DFT results

Compound & Case & Theory & Remark & Result \\
\hline
amorphous SiO$_2$ surface with 4.1 OH groups per nm² & band of the Si-O stretch of OH bonded to Hf and Si (one mode per cell) at the reacting site before the step O-H* + (O)2HfCl2* → (O)3HfCl* + HCl (earlier: HfCl4 binds at O-H and loses Cl as HCl, then the grafted group loses Cl as HCl to another O-H), computational cell 1.5 nm² in area & PBEsol & not checked against measurements; one small patch, and a learned potential made the glass; rough, from few k-points & infrared intensity per cell, sum of the two in-plane polarizations 350 km/mol \\
clean Si(001)-2×1 & band of the P-H stretch of PH2 bonded to Si (2 modes per cell) at the reacting site after the step PH3(g) → PH2* + H* (at the two atoms of one dimer (bare Si and bare Ge)), 2.4 nm² cell & PBEsol & not checked against measurements; the product may have lower forms & infrared intensity I$_⊥$ (per cell, field perpendicular to the surface plane) 2.8 km/mol \\
AlN(10-10), with one OH on each top Al and one H on each top N & band of the bend of NH bonded to three Al (the higher in wavenumber of 2 such; one mode per cell) at the reacting site before the step O-H* + HfCl4 → O-HfCl3* + HCl, 0.9 nm² cell & r²SCAN+rVV10 & not checked against measurements & infrared intensity I$_⊥$ (per cell, field perpendicular to the surface plane) 0.1 km/mol \\
clean (0001) surface of ruthenium & band of the Si-H stretch of SiH bonded to three Ru (one mode per cell) at the reacting site before the step Cl* + SiH3* → SiH3Cl (earlier: SiH3Cl dissociates at its bond to Cl), computational cell 1.0 nm² in area & r²SCAN+rVV10 & not checked against measurements & infrared intensity I$_⊥$ (per cell, field perpendicular to the surface plane) 27 km/mol \\
amorphous InGaZnO$_4$ surface with 6.9 OH groups per nm² & band of the O-C stretch of CH bonded to two C and O (mixed with the C-C stretch of CH3 bonded to C; one mode per cell) at the reacting site after the step O-AlMe(OiPr)* + H2O → O-Al(OH)(OiPr)* + CH4 (earlier: AlMe2(OiPr) monomer binds at O-H and loses Me as CH4), computational cell 1.2 nm² in area & PBEsol & not checked against measurements; one small patch, and a learned potential made the glass; the product may have lower forms; rough, from few k-points & infrared intensity per cell, sum of the two in-plane polarizations 90 km/mol \\
clean (111) surface of rhodium & band of the symmetric Rh-N stretch of N bonded to two C and two Rh (mixed with the motion of the slab's own bonds; one mode per cell) at the reacting site after the step SiMe3(NMe2) → SiMe3* + NMe2*, computational cell 1.0 nm² in area & r²SCAN+rVV10 & not checked against measurements; the product may have lower forms & infrared intensity I$_⊥$ (per cell, field perpendicular to the surface plane) 3.9 km/mol \\
NH$_2$/NH-terminated β-Si$_3$N$_4$(0001) (6.0 NH$_2$ nm⁻², 6.0 NH nm⁻²) & band of the scissor of CH2 bonded to two C (one mode per cell) at the reacting site after the step N-H* + Ru(EtCp)(dmpd) → N-Ru(EtCp)* + Hdmpd (dmpd = 2,4-dimethylpentadienyl), computational cell 1.5 nm² in area & PBEsol & not checked against measurements; the product may have lower forms; rough, from few k-points & infrared intensity per cell, sum of the two in-plane polarizations 3.8 km/mol \\
clean (111) surface of copper & band of the Mo-C stretch of C bonded to Mo and O (one mode per cell) at the reacting site after the step Mo(CO)6 → Mo(CO)5* + CO*, computational cell 0.9 nm² in area & rev-vdW-DF2 & not checked against measurements; the product may have lower forms & infrared intensity I$_⊥$ (per cell, field perpendicular to the surface plane) 0.2 km/mol \\
clean (110) surface of molybdenum & band of the rock of CH3 bonded to Ga (the higher in wavenumber of 2 such; one mode per cell) at the reacting site after the step GaMe3 → GaMe2* + Me*, computational cell 1.1 nm² in area & rev-vdW-DF2 & not checked against measurements; the product may have lower forms & infrared intensity I$_⊥$ (per cell, field perpendicular to the surface plane) 14 km/mol \\
hydroxyl-covered (0001) face of alpha-Al$_2$O$_3$ with 15.3 bridged OH groups/nm² & band of the Ru-C stretch of CH bonded to two C and Ru (mixed with the skeletal bend at CH bonded to two C and Ru; the lower in wavenumber of 2 such; one mode per cell) at the reacting site after the step Ru(chd)(CO)3 → Ru(chd)(CO)2* + CO (chd = 1,3-cyclohexadiene), computational cell 1.4 nm² in area & PBEsol & not checked against measurements; the product may have lower forms & infrared intensity I$_⊥$ (per cell, field perpendicular to the surface plane) 0.0 km/mol \\